First-principles data

YScN2 (C2/m), +1% biaxial strain in the (001) plane by GGA-PBEsol → longest distance from N to its first shell of neighbours 2.421 Å, strain normal to the (001) plane -0.493 %
ordered Ga0.5Al0.5N (Pmn2_1), at 2 GPa by GGA-PBEsol → longest distance from N to its first shell of neighbours 1.948 Å, change in volume -0.997 %
ordered Ge2.5Si0.5N4 (Pm), +0.5% [010] uniaxial strain by GGA-PBEsol → longest distance from N to its first shell of neighbours 1.873 Å, mean transverse strain -0.102 %
Hf2ZrTiN4 (P2/m), -1% biaxial strain in the (001) plane by GGA-PBE → longest distance from N to its first shell of neighbours 2.266 Å, strain normal to the (001) plane 0.822 %
ordered Zr1.5Ti0.5NbN3 (Pm), +3% [100] uniaxial strain by GGA-PBE → longest distance from N to its first shell of neighbours 2.432 Å, mean transverse strain -0.770 %
Ta8CN7 (Pm), +1.5% [100] uniaxial strain by r²SCAN → longest distance from N to its first shell of neighbours 2.144 Å, mean transverse strain -0.496 %
AlGa5N5P (Cm), -0.5% [010] uniaxial strain by GGA-PBE → longest distance from N to its first shell of neighbours 2.089 Å, mean transverse strain 0.112 %
GaSc4Y3N8 (Pmmm), +1% [100] uniaxial strain by GGA-PBEsol → longest distance from N to its first shell of neighbours 2.384 Å, mean transverse strain -0.211 %
B2NP (Amm2), at 1 GPa by r2SCAN+D3(BJ) → longest distance from N to its first shell of neighbours 1.585 Å, change in volume -3.204 %
boron nitride (BN) (Fmm2), at 2 GPa by rev-vdW-DF2 → longest distance from N to its first shell of neighbours 1.447 Å, change in volume -4.610 %
GeSn2N4 (P2_1/m), +1% [001] uniaxial strain by GGA-PBEsol → longest distance from N to its first shell of neighbours 2.065 Å, mean transverse strain -0.339 %
ordered Ta0.375Nb0.625N (Pm), at 4 GPa by GGA-PBEsol → longest distance from N to its first shell of neighbours 2.206 Å, change in volume -1.114 %
InGa5N6 (Cm), +0.5% biaxial strain in the (001) plane by GGA-PBEsol → longest distance from N to its first shell of neighbours 2.133 Å, strain normal to the (001) plane -0.416 %
V3In3N8 (Pm), biaxially strained by +3.6% in the (001) plane by GGA-PBE → longest distance from N to its first shell of neighbours 2.347 Å, strain normal to the (001) plane -4.434 %
MoNb2ZrN4 (P2/m), +0.8% [010] uniaxial strain by GGA-PBEsol → longest distance from N to its first shell of neighbours 2.274 Å, mean transverse strain -0.210 %
ordered Y3Sc0.5Ga0.5N4 (C2/m), -3% [010] uniaxial strain by GGA-PBEsol → longest distance from N to its first shell of neighbours 2.505 Å, mean transverse strain 0.814 %